{"compound": "orthorhombic Ga2B2N3Sb", "space_group": "No. 25", "system": "external pressure of 2 GPa", "method": "rev-vdW-DF2", "cell parameter a [Å]": 3.191, "c-axis lattice parameter [Å]": 5.714, "density ρ [g/cc]": 4.919, "average nearest-neighbor distance ⟨dNN⟩ [Å]": 1.663, "Sb-site bond length averaged over the 2 nearest neighbours [Å]": 2.027}
{"compound": "PbCd5S2Se4", "space_group": "Cm", "method": "r²SCAN", "cell parameter a [Å]": 18.84, "cell parameter along the b axis [Å]": 4.307, "c-axis lattice parameter [Å]": 8.752, "density ρ [g/cc]": 5.462, "average nearest-neighbor distance ⟨dNN⟩ [Å]": 2.619, "conventional unit cell angle β [deg]": 100.3}